First-principles data

We ran r2SCAN on gamma-PbGe4O9 and found that its elastic constant C11 is 174 GPa, its elastic constant C12 is 75.1 GPa, its elastic constant C13 is 90.0 GPa, its elastic constant C22 is 183 GPa, its elastic constant C23 is 82.3 GPa and its elastic constant C33 is 236 GPa.

When intermetallic Hf3Co4Zn (space group R-3m, no. 166) is calculated with r2SCAN (remark: metallic, and in good metals electrons carry most of the heat), the Pugh ratio (K/G) is 2.01, the longitudinal acoustic velocity is 4.72 km s⁻¹, the shear wave velocity is 2.58 km s⁻¹, the average acoustic velocity is 2.88 km s⁻¹, the Debye temperature θD is 351 K and the minimum phonon thermal conductivity is 0.92 W m-1 K-1.

When intermetallic YMgAl2 (space group P4/mmm, no. 123) is calculated with r2SCAN (remark: metallic, and in good metals electrons carry most of the heat), the Pugh ratio (K/G) is 1.13, the longitudinal acoustic velocity is 6.63 km s⁻¹, the shear wave velocity is 4.22 km s⁻¹, the average acoustic velocity is 4.64 km s⁻¹, the Debye temperature θD is 502 K and the minimum phonon thermal conductivity is 1.1 W m-1 K-1.

We ran r2SCAN on niobium molybdenum gallium carbide (NbMo3Ga2C2) (space group P3m1, no. 156) and found that its ωp is 4.61 eV, its root mean square (RMS) electron velocity on the Fermi surface is 4.39 ×10⁵ m/s, its product of resistivity and mean free path is 11.1 ×10⁻¹⁶ Ω m², its ħω_p,min is 2.39 eV, its largest intraband plasma frequency is 5.39 eV and its best-axis ρλ is 8.43 ×10⁻¹⁶ Ω m².

When lithium niobium oxide (LiNbO3) (space group P4mm, no. 99) is calculated with r2SCAN, the elastic constant C11 is 285 GPa, the elastic constant C12 is 52.9 GPa, the elastic constant C13 is 72.3 GPa, the elastic constant C33 is 119 GPa, the elastic constant C44 is 37.1 GPa and the elastic constant C66 is 97.6 GPa.

We ran r2SCAN on MgAl2TeSe3 (space group P1, no. 1) and found that its r2SCAN band gap without spin-orbit coupling is 2.81 eV.

We ran r2SCAN+rVV10 on C12H12N2S2 (space group P21/c, no. 14) and found that its 2p-projected electron count per C site in the occupied bands is 2.8, its occupied C 2p band centre relative to the VBM is -5.06 eV, its 1s-projected electron count per H site in the occupied bands is 0.7, its occupied H 1s band centre relative to the VBM is -5.72 eV, its 2p-projected electron count per N site in the occupied bands is 3.6 and its occupied N 2p band centre relative to the VBM is -3.45 eV.

We ran r2SCAN on intermetallic Ag3Au8In (space group P2/m, no. 10) and found that its L* value is 88, its CIE 1976 a* coordinate is 4, its b* (CIELAB color) is 23 and its C*ab is 23.

When CoPd2Ag (space group R-3m) is calculated with r2SCAN, the (ρλ)_max (worst transport axis) is 13.9 ×10⁻¹⁶ Ω m² and the spin polarization P of the electric current is 29 %.

When MnAlCm3S7 (space group P63, no. 173) is calculated with r2SCAN, the 3d-projected electron count per Mn site in the occupied bands is 5.3, the occupied Mn 3d band centre relative to the VBM is -2.67 eV, the 3p-projected electron count per Al site in the occupied bands is 1.6, the Cm 6d orbital occupancy per atom is 1.8, the Cm 5f orbital occupancy per atom is 7.1 and the center of gravity of occupied Cm 5f states relative to the valence band edge Ev is -2.96 eV.

When intermetallic Sc2Ni3Al5 (space group Cmc21, no. 36) is calculated with r2SCAN, the R(450 nm) is 51 %, the R(550 nm) is 54 %, the R(633 nm) is 53 % and the R(650 nm) is 53 %.

When hafnium nickel silicide (Hf4Ni4Si7) (space group I4/mmm, no. 139) is calculated with r2SCAN, the Vzz at the Ni nucleus is -1.87 ×10²¹ V/m², the EFG asymmetry (Ni) is 0.91, the Ni quadrupolar coupling constant CQ (absolute value) is 7.34 MHz and the highest Ni NQR frequency is 4.14 MHz.

When Ti2NbFe (space group P4/mmm) is calculated with r2SCAN, the real part of the dielectric constant at a wavelength of 633 nm is -3.9 and the Im(ε) at 633 nm is 24.

We ran r2SCAN on intermetallic Sr5MgZn4 (space group P4/mmm, no. 123) and found that its energy width ΔE of the hyperbolic window is 0.00 eV and its average imaginary part of the interband relative permittivity (800–2500 nm) is 26.

We ran HSE06 on Tl6SCl4 (space group P4/mnc, no. 128) and found that its computed electronic band gap is 2.09 eV.

When lithium manganese fluoride (Li2MnF6) (space group P-3m1, no. 164) is calculated with r2SCAN+U shifted to the HSE06 gap, the threshold energy for direct absorption of 1 per micrometer is 5.43 eV, the computed blueshift of the absorption onset from the bandgap is 0.30 eV, the threshold energy for direct absorption of 10 per micrometer is 5.63 eV, the α_direct at λ = 589 nm is 0.00 per μm and the photovoltaic efficiency limit of a 0.5 μm film from direct optical transitions is 0.0 %.